First-principles data

| Crystal | System | Functional | Al-H distance in the transition state (breaking bond) [Å] | Magnitude of the transition state's imaginary frequency (rigid slab) [cm-1] | Net Bader charge on the adsorbate in the transition state [e] | Zero-point correction to the forward barrier [eV] |
|---|---|---|---|---|---|---|
| surface reaction AlHF2_ads → AlF2_ads + H_ads on RhAl(110), Al/Rh termination | - | rev-vdW-DF2 | 2.61 | 271 | 0.08 | -0.04 |
| the reaction AlH(CH2CHCH2)* → Al(CH2CHCH2)* + H* on Al/Co-terminated CoAl(110) | - | rev-vdW-DF2 | 2.36 | 330 | 0.15 | -0.04 |
| AlH3F* → AlH2F* + H* on W(110) | - | rev-vdW-DF2 | 1.94 | 295 | -0.42 | -0.05 |
| reaction AlH(acac)* → Al(acac)* + H* on Al-terminated θ-CuAl2(001) | acac: acetylacetonate | rev-vdW-DF2 | 2.85 | 526 | -2.18 | -0.06 |
| surface reaction AlH2F_ads → AlHF_ads + H_ads on NiAl(110), Al/Ni termination | - | rev-vdW-DF2 | 2.55 | 295 | -0.13 | -0.06 |
| surface reaction AlH3_ads → AlH2_ads + H_ads on Al3Sc(111), Al/Sc termination | - | rev-vdW-DF2 | 2.13 | 62 | -1.04 | -0.03 |